First-principles data

compound & space group & theory & result \\
\hline
Ag13Au3 & Amm2 & DFT (r2SCAN) & electrons per atom (filled shells, Ag 4d) 9.9; band centre from the Fermi level (filled shells, Ag 4d) -4.73 eV; electrons per atom (filled shells, Au 5d) 9.8; band centre from the Fermi level (filled shells, Au 5d) -4.32 eV \\
double perovskite Ba2MnReO6 & - & r2SCAN+U & electrons per atom (filled shells, O 2p) 5.0; band centre from the Fermi level (filled shells, O 2p) -4.57 eV \\
Ca2CuScO3Se & P4/nmm, No. 129 & DFT (r2SCAN) & electrons per atom (filled shells, Se 4p) 5.1; band centre from the valence band top (filled shells, Se 4p) -3.67 eV \\
CaMg6MnO8 & P4/mmm, No. 123 & r2SCAN+U & electrons per atom (filled shells, Mn 3d) 5.2; band centre from the valence band top (filled shells, Mn 3d) -2.51 eV; electrons per atom (filled shells, O 2p) 5.5; band centre from the valence band top (filled shells, O 2p) -3.45 eV \\